## orthorhombic NiVNb [Amm2], Zr-for-vanadium substitution (site 1 of 3), 1 in 12
r2SCAN+SOC results
DOS near EF (about ±0.4 eV): 1.092 states/eV per atom

## monoclinic SnW3S4Se4 [Pm], P-for-S substitution (site 1 of 4), 1 in 8
r2SCAN+D3(BJ) results
DOS near EF (about ±0.4 eV): 0.301 states/eV per atom

## orthorhombic GaAl4Zn2Ba [Immm]
r2SCAN meta-GGA results
DOS near EF (about ±0.4 eV): 0.242 states/eV per atom
formation energy referenced to the Immm phases of BaZn2Al5 and BaZn2Ga5: 8.501 meV per atom

## Ca2Ir4Ga3Al [P-4m2]
DFT (PBEsol) results
DOS near EF (about ±0.4 eV): 0.408 states/eV per atom

## monoclinic CrTa2S6 [C2/m]
HSE06 hybrid DFT results
DOS near EF (about ±0.4 eV): 0.212 states/eV per atom
spin polarization P close to the Fermi level: -41.24 %
maximum spin magnetic moment on a single atom: 2.834 μB

## La3Ag4Sn2Ge2 [C2/m]
HSE06 hybrid DFT results
DOS near EF (about ±0.4 eV): 0.228 states/eV per atom

## Ir3Pt [P4/mmm]
HISS results
DOS near EF (about ±0.4 eV): 0.764 states/eV per atom

## orthorhombic FeSrBaO4 [Cmcm], neutral interstitial H atom, 28-atom cell
DFT (PBEsol) results
DOS near EF (about ±0.4 eV): 0.377 states/eV per atom
spin polarization P close to the Fermi level: -62.31 %
net spin magnetisation per cell: 13.52 μB
maximum spin magnetic moment on a single atom: 3.204 μB

## Cr23C6 [Fm-3m], Sc substituting for Cr (12-fold site), 1 in 23
DFT-LDA results
DOS near EF (about ±0.4 eV): 0.844 states/eV per atom

## trigonal Pd2Ge [P31m], Pb-for-Ge substitution (site 1 of 2), 1 in 9
DFT (PBEsol) results
DOS near EF (about ±0.4 eV): 0.251 states/eV per atom

## tetragonal MoNb7 [I4/mmm], Re-for-Mo substitution, 1 in 4
r2SCAN meta-GGA results
DOS near EF (about ±0.4 eV): 1.195 states/eV per atom

## awaruite (FeNi3), In-for-Ni substitution, 16.7% In
HSE06 hybrid DFT results
DOS near EF (about ±0.4 eV): 0.211 states/eV per atom
spin polarization P close to the Fermi level: -6.84 %
net spin magnetisation per cell: 11.1 μB
maximum spin magnetic moment on a single atom: 3.520 μB

## Mg2Si [Pnma]
HISS results
DOS near EF (about ±0.4 eV): 0.114 states/eV per atom

## Hf5ZrC3O2 [P1]
r2SCAN meta-GGA results
DOS near EF (about ±0.4 eV): 0.270 states/eV per atom
GH: 124.7 GPa
Young's modulus E in the Hill approximation: 311.2 GPa
formation energy referenced to the C2/m phases of Zr6C3O2 and Hf6C3O2: -1.858 meV per atom
ν (Hill average): 0.248
longitudinal wave velocity of the polycrystalline aggregate: 5.576 km s⁻¹

## tetragonal Rh5Y2P2 [P4/mmm], neutral interstitial H atom, 36-atom cell
r2SCAN+SOC results
DOS near EF (about ±0.4 eV): 0.414 states/eV per atom

## orthorhombic InMg5 [Amm2]
DFT (PBEsol) results
DOS near EF (about ±0.4 eV): 0.398 states/eV per atom

## trigonal Al3Co [P-3m1], neutral Al vacancy (3-fold site), 36-atom cell
r2SCAN+rVV10 results
DOS near EF (about ±0.4 eV): 0.472 states/eV per atom
spin polarization P close to the Fermi level: -26.72 %
net spin magnetisation per cell: 8.904 μB
maximum spin magnetic moment on a single atom: 1.365 μB

## cubic AuFe4Zr [F-43m]
BLYP results
DOS near EF (about ±0.4 eV): 0.947 states/eV per atom
spin polarization P close to the Fermi level: -40.75 %
maximum spin magnetic moment on a single atom: 2.094 μB

## trigonal Sn6Ge5Si [P3m1], Ga-for-Ge substitution (site 2 of 5), 1 in 15
DFT (PBEsol) results
DOS near EF (about ±0.4 eV): 0.149 states/eV per atom

## orthorhombic FeRuSr4O8 [Cmmm]
OFR2 results
DOS near EF (about ±0.4 eV): 0.209 states/eV per atom
spin polarization P close to the Fermi level: -6.24 %
maximum spin magnetic moment on a single atom: 3.665 μB

## orthorhombic Al3PtTaTi [Amm2], Au-for-Pt substitution, 1 in 6
HSE06 hybrid DFT results
DOS near EF (about ±0.4 eV): 0.310 states/eV per atom

## hexagonal NiIr3 [P-6m2]
DFT (PBEsol) results
DOS near EF (about ±0.4 eV): 1.337 states/eV per atom

## orthorhombic Al6Cu3Ni2Co [Cmmm], Cd-for-Al substitution (8-fold site), 4.17% Cd
HSEsol results
DOS near EF (about ±0.4 eV): 0.206 states/eV per atom
spin polarization P close to the Fermi level: -5.83 %
net spin magnetisation per cell: 4.072 μB
maximum spin magnetic moment on a single atom: 1.287 μB

## monoclinic Ba6NO3F2 [C2/m], K-for-Ba substitution (site 2 of 2), 1 in 18
HSE12 results
DOS near EF (about ±0.4 eV): 0.145 states/eV per atom